Calculated properties

When C-site Si in hexagonal Ta3CN2 (P-6m2, #187) (1 in 8) is calculated with HSE06, the substitution energy is 3.8 eV.
We ran LDA on a (110)-oriented cubic MgScZnIn surface (F-43m, #216) (7.2 Å film) (remark: doubtful: it includes the strain energy of another functional's geometry) and found that its surface energy per unit area is 1.2 J m⁻².
We ran r2SCAN+rVV10 on orthorhombic Pb2HgF6 (Immm, #71) and found that its calculated band gap is 3.2 eV.
We ran PBEsol on a neutral vacant Ir site (site 4 of 5) in monoclinic RuIr (Cm, #8) (30-atom cell) and found that its DOS within ~0.4 eV of EF is 0.952 states/eV per atom.
When monoclinic Hg2Zn2STe3 (Cm, #8) is calculated with HISS, the calculated widest band gap in the vicinity of the Fermi level is 0.956 eV and the calculated energy gap between occupied and unoccupied states is 0.956 eV.
We ran HSE06 on a (101)-oriented tetragonal TaNb4Ge3 surface (I4/mcm, #140) (9.1 Å film) (remark: doubtful: it includes the strain energy of another functional's geometry) and found that its surface energy per unit area is 2.0 J m⁻².
When tetragonal SrHg2In2 (I4/mmm, #139) is calculated with r²SCAN, the DOS within ~0.2 eV of EF is 0.353 states/eV per atom.
We ran r2SCAN+SOC on monoclinic AgInSn3 (C2/m, #12) and found that its calculated band gap is 0.0 eV.
We ran r²SCAN on a (10-10)-oriented hexagonal Y3NiAl3Ge2 surface (P-62m, #189) (6.0 Å film) and found that its average distance from each atom to its closest neighbor is 2.693 Å, its slab thickness d between the centres of the outermost atoms is 4.781 Å and its shortest interatomic contact is 2.614 Å.
When Cu-site Zn (next to 4 Cu, 4 Mg and 4 Pd) in orthorhombic Mg2Pd3Cu3 (Pmmm, #47) (1 in 12) is calculated with r2SCAN+SOC (remark: doubtful: it includes the strain energy of another functional's geometry), the substitution energy is -0.3 eV.
We ran rev-vdW-DF2 on Sc-site Lu in rhombohedral ScHCl (R-3m, #166) (1 in 8) and found that its DOS within ~0.4 eV of EF is 0.250 states/eV per atom.
When GaSn2Bi (I-42d) is calculated with HSE06, the formation energy per atom is 0.0 eV atom⁻¹.
We ran r2SCAN-L on Y substituting for Ta in AlB2-type TaB2 (P6/mmm) (6.25% Y) and found that its DOS within ~0.4 eV of EF is 0.314 states/eV per atom.
When neutral interstitial Ag in tetragonal Au5AgSi (P4/mmm, #123) (28-atom cell, from the pure elements) is calculated with HSE06 (remark: doubtful: it includes the strain energy of another functional's geometry), the E_form is 0.8 eV.
When a neutral vacant Ta site in orthorhombic TiTaCo2Al4 (Pmm2, #25) (32-atom cell, from the pure elements) is calculated with MACE-MPA-0 (machine-learned potential), the E_form is 0.9 eV.
When the (010) facet of orthorhombic gersdorffite (NiAsS) (5.6 Å film) is calculated with r2SCAN+rVV10, the surface energy per unit area is 1.0 J m⁻².
We ran MS-B86bl on La2Rh3ZnP4 (P-4m2) and found that its DOS within ~0.4 eV of EF is 0.355 states/eV per atom.
When a (100)-oriented tetragonal Zr6MoRh surface (I4/mmm, #139) (11.6 Å film) is calculated with WC (remark: doubtful: it includes the strain energy of another functional's geometry), the surface energy per unit area is 1.8 J m⁻².
When a (110)-oriented monoclinic Ba2Ir3O8 surface (C2/m, #12) (11.1 Å film) is calculated with PBEsol, the DOS within ~0.2 eV of EF is 0.521 states/eV per atom.
When the (010) surface of Pb3CdSSe3 (Cm) (8.4 Å film) is calculated with r2SCAN+rVV10, the IP is 5.0 eV.
When the (101) surface of Y3Ag2In (P4/mmm) (10.3 Å film) is calculated with HSE06 (remark: doubtful: it includes the strain energy of another functional's geometry), the surface energy per unit area is 1.2 J m⁻².
We ran r²SCAN on a (100)-oriented monoclinic Sr5N2Se2 surface (C2/m, #12) (11.5 Å film) and found that its surface energy per unit area is 0.4 J m⁻².
When a (100)-oriented tetragonal Na2TlPO4 surface (I-42m, #121) (5.6 Å film) is calculated with r²SCAN, the surface energy per unit area is 0.4 J m⁻².
We ran DD-PBE0 on Zn3SSe2 (Cm) and found that its calculated widest band gap in the vicinity of the Fermi level is 2.745 eV and its calculated energy gap between occupied and unoccupied states is 2.745 eV.